According to SOGGA, Ti2Ta2Zn(001) surface in #69 (11.0 Å film) (remark: doubtful: it includes the strain energy of another functional's geometry) has a surface energy of 2.5 J m⁻².
According to HSE06, CaPtAl2(11-20) surface in #160 (4.3 Å film) (remark: doubtful: it includes the strain energy of another functional's geometry) has a surface energy of 1.2 J m⁻².
According to r2SCAN, the (110) surface of MnPtCuAl in F-43m (6.4 Å film) has a surface energy of 1.5 J m⁻².
At the HSE06 level, InAl2Sb3(100) surface in #5 (13.3 Å film) shows a surface energy of 0.5 J m⁻².
According to HISS, the (100) surface of ScCoC2 in P4/nmm (5.0 Å film) (remark: doubtful: it includes the strain energy of another functional's geometry) has a surface energy of 2.5 J m⁻².
According to r2SCAN, CoNiZn2(110) surface in #225 (6.0 Å film) (remark: doubtful: it includes the strain energy of another functional's geometry) has a surface energy of 1.6 J m⁻².
At the PBEsol level, PdGaO2(11-20) surface in #166 (4.4 Å film) shows a surface energy of 1.4 J m⁻².
According to vdW-DF3-opt1, Co4GaSe8(001) surface in #216 (15.0 Å film) (remark: doubtful: it includes the strain energy of another functional's geometry) has a surface energy of 0.4 J m⁻².
At the r2SCAN level, BaCa2P2(10-11) surface in #164 (3.6 Å film) shows a surface energy of 0.5 J m⁻².
According to r2SCAN, SnGeTe3(010) surface in #46 (18.9 Å film) (remark: doubtful: it includes the strain energy of another functional's geometry) has a surface energy of 0.1 J m⁻².
At the vdW-DF3-opt2 level, Ca2ZnO3(010) surface in #71 (14.0 Å film) (remark: doubtful: it includes the strain energy of another functional's geometry) shows a surface energy of 0.8 J m⁻².
According to WC, InAl4PSb4(100) surface in #82 (19.2 Å film) (remark: doubtful: it includes the strain energy of another functional's geometry) has a surface energy of 0.9 J m⁻².
According to PBEsol, TiNb2Mo6(010) surface in #2 (13.3 Å film) has a surface energy of 2.9 J m⁻².
According to HSE06, HgZn2S3(110) surface in #4 (7.6 Å film) has a surface energy of 0.3 J m⁻².
At the HSE06 level, Ti3Ge(010) surface in #63 (9.1 Å film) (remark: doubtful: it includes the strain energy of another functional's geometry) shows a surface energy of 1.9 J m⁻².
At the vdW-DF3-opt1 level, YScAl2N4(11-20) surface in #160 (7.8 Å film) (remark: doubtful: it includes the strain energy of another functional's geometry) shows a surface energy of 2.4 J m⁻².